Calculations on Na_Mg (site 1 of 3) in ordered Mg0.75Zn0.25O in No. 8 (1 in 12) with HSE06 hybrid DFT (remark: doubtful: it includes the strain energy of another functional's geometry) yield a substitution energy of 5.3 eV. Calculations on In_Al in Cr3Si-type Mo3Al (1 in 8) with r2SCAN meta-GGA yield a density of states within about 0.4 eV of the Fermi level of 0.435 states/eV per atom. With r²SCAN+SOC, we obtain for a neutral Au-on-Rh antisite in YRhAu2 in I4/mmm (36-atom cell) a density of states within about 0.4 eV of the Fermi level of 0.284 states/eV per atom. Calculations on a neutral Hg vacancy (next to 4 Se) in Cd5Hg3Se6Te2 in P1 (32-atom cell) with r2SCAN meta-GGA yield a mean outward shift of the defect site's first shell of neighbours of -0.209 Å and a largest shift of a host atom of 0.413 Å. With DFT-LDA, we obtain for Ba3Sn2BiO9 in No. 164 a density of states within about 0.4 eV of the Fermi level of 0.087 states/eV per atom. Calculations on SrBiAs in No. 63 with HSE06 hybrid DFT (remark: doubtful: it includes the strain energy of another functional's geometry) yield an energy of formation of -0.7 eV/atom. Calculations on O_i⁰ in ScCu6Si2 in No. 123 (36-atom cell) with HSE06 hybrid DFT yield a density of states within about 0.4 eV of the Fermi level of 0.259 states/eV per atom. Calculations on CsHg2GaSe4 in I222 with SevenNet-0 (machine-learned potential) yield a volume of 35 Å³/atom. With DFT (PBEsol), we obtain for a (110)-oriented surface of Mg2Pd3Zn in No. 123 (8.4 Å film) a work function of 4.2 eV. With DFT (PBEsol), we obtain for a (10-10)-oriented surface of Hf6GaP2 in No. 189 (6.2 Å film) a density of states within about 0.2 eV of the Fermi level of 1.367 states/eV per atom. With HSE12, we obtain for a (11-20)-oriented surface of Zr3NbC2N2 in No. 166 (6.4 Å film) a calculated band gap of 0.0 eV. With DFT-LDA, we obtain for As substituting for Al in Ti2AlN in P63/mmc (1 in 8) a density of states within about 0.4 eV of the Fermi level of 0.449 states/eV per atom. With r2SCAN meta-GGA, we obtain for LaYCd6 in No. 123 an energy of formation of -0.3 eV/atom. With HISS, we obtain for Hf_Ti (next to 4 Pt, 4 Ti and 4 Zn) in Ti3Pt2Zn in No. 51 (1 in 12) a density of states within about 0.4 eV of the Fermi level of 0.323 states/eV per atom and a spin polarisation near the Fermi level of 3.60 %. With HSE06 hybrid DFT, we obtain for Pd_Ni in Ni2VPO7 in No. 8 (1 in 6) (remark: doubtful: a missing or small moment may come from starting with too little spin, or none) a mean distance from the doped site to its 6 nearest neighbours of 2.309 Å. With r2SCAN meta-GGA, we obtain for a (110) film of WTiO4 (about 7 Å thick ({100} on the underlying tetragonal axes), with Se for the outermost O) an electron affinity of 5.2 eV. With WC, we obtain for the (100) surface of RbNaO in P4/nmm (6.1 Å film) an ionization energy of 2.5 eV. Calculations on a (110)-oriented surface of MgNi2H3 in No. 64 (9.9 Å film) with r2SCAN meta-GGA yield a density of states within about 0.2 eV of the Fermi level of 0.248 states/eV per atom. Calculations on a (100)-oriented surface of ZrGaSe in No. 129 (9.1 Å film) with HSE06 hybrid DFT yield a density of states within about 0.2 eV of the Fermi level of 0.459 states/eV per atom. Calculations on the (110) surface of K2MnHgCl6 in P-1 (3.6 Å film) with HSE06 hybrid DFT (remark: not the ground state) yield a surface energy of 0.1 J/m2. Calculations on Be2SnGeP4 in No. 82 with DFT-LDA yield a calculated band gap of 0.7 eV. With r2SCAN meta-GGA, we obtain for Al substituting for Co in Mg2RuCoSb2 in C2/c (1 in 4) a substitution energy of 0.1 eV. Calculations on a (11-20)-oriented surface of BaGaAl in No. 187 (17.7 Å film) with PBEsol+D3(BJ) yield a density of states within about 0.2 eV of the Fermi level of 0.729 states/eV per atom. With r2SCAN meta-GGA, we obtain for V4Ru4Ni5 in I4/m a lattice constant a of 9.210 Å, a lattice constant c of 3.759 Å, a density of 9.389 g/cm³, a mean distance to the nearest neighbour of 2.447 Å and a shortest distance between two atoms of 2.438 Å.